compound; symmetry; case; method; remark; work function φ [eV]
RhNi2Te6; P-31m; (11-20) surface plane, t_film = 6.7 Å; r²SCAN; -; 5.05
Ti2NbZn; I4/mmm; (100) surface, 3.9 Å film; HSE06; -; 3.75
Fe2Al; I4_1/amd; (001) surface plane, t_film = 11.2 Å; r²SCAN; -; 4.56
ScAuZnIn; F-43m; (110) surface plane, t_film = 7.0 Å; r2SCAN+SOC; -; 4.24
Cr2NiB2; Immm; (010) surface plane, t_film = 10.8 Å; r²SCAN; -; 5.37
HfSnSe2Te2; C2/m; (100) surface plane, t_film = 12.5 Å; r²SCAN; -; 5.58
MgLa3Y2; P4/mmm; (110) surface, 10.3 Å film; r²SCAN; -; 2.91
MgSc2O; R3m; (11-20) surface, 6.4 Å film; HSE06; -; 3.17
MnNi2Ga3; P4/mmm; (110) surface plane, t_film = 3.9 Å; HSE06; -; 4.44
MgRhSb; F-43m; (110) surface plane, t_film = 6.6 Å; HSE06; -; 4.27
Sc2TiZn6; P6/mmm; (10-10) surface plane, t_film = 12.8 Å; PBEsol; -; 4.25
ErCoSi2; Cmcm; (001) surface plane, t_film = 3.9 Å; PBEsol; -; 4.04
NiSn6Bi; C2/m; (110) surface plane, t_film = 3.4 Å; LDA; doubtful; 4.80
YNi6Ge6; P6/mmm; (10-11) surface plane, t_film = 11.5 Å; LDA; -; 4.76
WTi2VC4; R3m; (11-20) surface plane, t_film = 7.5 Å; r²SCAN; -; 4.03
TaNiGe; Pnma; (100) surface plane, t_film = 6.2 Å; PBEsol; -; 4.85